Calculated properties

monoclinic C6FCl2N3O6 (C2), at 1.5 GPa; HSE06+D3; calculated smallest direct gap: 3.741 eV
27H-SiC, +1% uniaxial deformation along [11-20]; DD-RSH-CAM; calculated smallest direct gap: 4.259 eV; vs experimental value: unstrained SiC (cubic, F-43m): smallest direct gap = 6.0 eV (300 K)
trigonal CsCdCoH6 (P312), at 6 GPa; LDA; calculated smallest direct gap: 1.624 eV
monoclinic C28H22O2S4 (P2_1/c), at 3 GPa; HSE06+D3(BJ); calculated smallest direct gap: 1.848 eV
rhombohedral HfTiSnS6 (R-3); r²SCAN+rVV10; calculated smallest direct gap: 1.005 eV
orthorhombic C2HI5 (Pnma), at 1.5 GPa; HSE06+D3(BJ); calculated smallest direct gap: 2.056 eV; hole effective mass (harmonic mean over directions): 1.415 m_e
orthorhombic Ag2ScInS4 (P222_1); r2SCAN; calculated smallest direct gap: 1.766 eV
Ta3SBr7 (Cm), -1.5% uniaxial strain along [010]; HSE12; calculated smallest direct gap: 1.920 eV; median optical transition energy: 6.948 eV
rhombohedral Pb4GeS2Se3 (R-3m); HSE12s+SOC (remark: doubtful: the gap is so narrow that the bands may be crossed or inverted); calculated smallest direct gap: 0.150 eV
tetragonal Sn4GeSe5 (I4); HSE06; calculated smallest direct gap: 0.661 eV
monoclinic C12H8AgN5O3 (C2), at 1.5 GPa; HSE06+D3; calculated smallest direct gap: 3.175 eV
tetragonal BeCaO2 (I-42d); HSE06; calculated smallest direct gap: 6.705 eV; modulus of rigidity (Hill average): 47.41 GPa; Hill-averaged Young's modulus: 127.4 GPa; C11: 308.8 GPa; C12: 97.25 GPa; C13: 103.9 GPa